Simulation summary

| Formula | Space group | Method | Remark | Total Fermi surface area, summed over both spins [Å⁻²] | Average carrier speed at the Fermi level [×10⁵ m/s] | g(E$_F$), electronic density of states per atom at the Fermi level [states/(eV atom)] |
|---|---|---|---|---|---|---|
| fcc lithium | - | DFT-r2SCAN | not checked against measurements | 31.8 | 9.34 | 0.471 |
| AlB2-type tantalum diboride | P6/mmm, hexagonal | DFT-r2SCAN | not checked against measurements | 53.2 | 10.2 | 0.311 |
| V3B2 | P4/mbm | TASK | not checked against measurements | 22.0 | 4.91 | 0.291 |
| NbRh3 | Pm-3m | DFT-PBEsol | not checked against measurements | 33.3 | 6.21 | 0.525 |